1. free-standing (110) slab of nonpolar orthorhombic (Pbcn) ZrO₂ with 4 cation layers, reference cell for hkl: 5.0 × 5.6 × 5.2 Å, adsorbate loading per face: 2 H₂O per 39 Å²: one-shot HSE06 on r²SCAN+rVV10 orbitals and geometries (remark: the same calculation in r2SCAN+rVV10 missed its lab check; the Pbcn crystal isn't quite a minimum; it may have no barrier to the lower form; only metastable) surface formation energy (mean of both faces, relative to the crystal and free H2O at 0 K) 0.1 J/m^2, average adsorption energy E_ads per H₂O molecule, referenced to the clean slab (negative if favourable) -1.653 eV